Calculated properties

formula	space group	case	functional	ΔE_sub [eV]
SnGeSe4	P-3m1	In on the Sn site (InSn), 1 in 4	PBE+D3(BJ)	0.3
Na3BP2	P21/c	Ge on the P site (GeP) (site 2 of 2), 1 in 8	PET-OMat-S (machine-learned potential)	1.9
tetragonal silver indium selenide	-	Pb on the Ag site (PbAg), 1 in 8	r2SCAN meta-GGA	0.8
CsCo2As2	I4/mmm	Ni substituting for Co, 1 in 10	PET-OMat-S (machine-learned potential)	0.2